DFT results

With TASK, we obtain for V_O with 2 added H near the a-Al$_{2}$O$_{3}$/a-SiO$_{2}$ interface (d$_{int}$ = 5.2 Å (in a-Al$_{2}$O$_{3}$, from interface #1)) (remark: one site in one model; includes a wider rearrangement of the stack; the same calculation in HSE06 missed its lab check) a (+2/0) charge transition level above the VBM of amorphous Al$_{2}$O$_{3}$ of 3.59 eV.
Calculations on an O vacancy near the interface of orthorhombic HfO2(100) on amorphous Al2O3 (2.8 Å into the orthorhombic HfO2 from interface 2, at a site bonded to 4 Hf) with HSE06 (remark: one site in one model; this method missed its lab check) yield a (-1/-2) charge transition level above the VBM of amorphous Al$_{2}$O$_{3}$ of 5.06 eV and an E$_{c}$ − E(-1/-2), amorphous Al$_{2}$O$_{3}$ of 0.38 eV.
Calculations on interstitial O near the interface of amorphous Al2O3 on amorphous InGa3Zn2O8 (5.4 Å into the amorphous Al2O3 from interface 1, bonded to 1 Al + 1 O at charge 0, bonded to 3 Al at charge -2) with HSE06 (remark: one site in one model; a metastable level; this method missed its lab check) yield a (-1/-2) charge transition level above the VBM of amorphous Al$_{2}$O$_{3}$ of 0.93 eV and an E$_{c}$ − E(-1/-2), amorphous Al$_{2}$O$_{3}$ of 4.51 eV.
With HSE06, we obtain for V_Ga close to the interface of Al$_{2}$O$_{3}$ on the Ga-terminated (001) face of GaAs (depth 0.1 Å into GaAs from interface 1 (top cation-terminated GaAs(001)/Al$_{2}$O$_{3}$ interface), bonded to 2 As and 3 O) (remark: one site in one model; a metastable level; includes a wider rearrangement of the stack; not converged with the cell's size; this method missed its lab check) a (-1/-2) charge transition level above the VBM of amorphous Al$_{2}$O$_{3}$ of 3.63 eV, an E$_{c}$ − E(-1/-2), amorphous Al$_{2}$O$_{3}$ of 1.81 eV, a thermodynamic charge transition level ε(-2/-3) referenced to the GaAs valence band maximum of 0.56 eV, an E$_{C}$ − E$_{t}$ (-2/-3, GaAs) of 0.69 eV, a (-2/-3) charge transition level above the VBM of amorphous Al$_{2}$O$_{3}$ of 3.33 eV and an E$_{c}$ − E(-2/-3), amorphous Al$_{2}$O$_{3}$ of 2.11 eV.
With HSE06, we obtain for a vacancy on the C site near the Al$_{2}$O$_{3}$-on-4H-SiC(0001) interface (interface 1: Al$_{2}$O$_{3}$ on Si-face 4H-SiC(0001), depth in SiC: 1.4 Å, nearest neighbors of site: 4 Si) (remark: one site in one model; a metastable level; the defect moves or rebonds away from this site; not converged with the cell's size; this method missed its lab check) a (+3/+2) charge transition level above the VBM of amorphous Al$_{2}$O$_{3}$ of 1.79 eV and an E$_{c}$ − E(+3/+2), amorphous Al$_{2}$O$_{3}$ of 3.65 eV.